DFT results

## anatase O2Ti, bismuth atom occupying a titanium lattice site, charge 0, spin 1/2, about D2d symmetry, nucleus: O with 2 Ti at 1.97 to 1.99 Å and 1 Bi at 2.18 Å, 2.18 Å from the atom with the most spin, mean of 2 alike
DD-PBE0 on HSE06 geometries results
remark: this charge is never the stable one
a_iso(¹⁷O): -21.1 MHz
anisotropic ¹⁷O hyperfine coupling constant b (A∥ = a + 2b): -18.1 MHz
¹⁷O nuclear quadrupole coupling e²Qq/h: 3.56 MHz
atomic spin population (Voronoi partitioning): 0.111 electrons

## gas-phase dissociation MnCp(CO)2(CNMe) → Mn(CO)2(CNMe) + Cp, CNMe: methyl isocyanide
B2GP-PLYP-D3(BJ)//ωB97X-D3(BJ) results
remark: not checked against measurements; the double hybrid and the other functionals disagree; spin-contaminated
bond dissociation energy at 0 K: 6.48 eV